Computed values

Task: estimate the DFT-HSE06 result for a (11-20) slab of Cu2SrBaSi2 (approximately 8 Å thick) (remark: doubtful: this k-mesh is coarse for a metal).
Answer: electron work function 3.19 eV

Q: What does DFT-HSE06 give for the Al3Ga3Y2(0001) surface (R-3m) (9.3 Å slab)?
A: The electron work function is 3.55 eV.

Task: estimate the DFT-HSE06 result for the SnRh5(010) surface (Cmmm) (11.6 Å slab).
Answer: electron work function 4.82 eV

Q: What does DFT (LDA) give for the Al2Ni(100) surface (I4/mmm) (4.0 Å slab)?
A: The electron work function is 4.55 eV.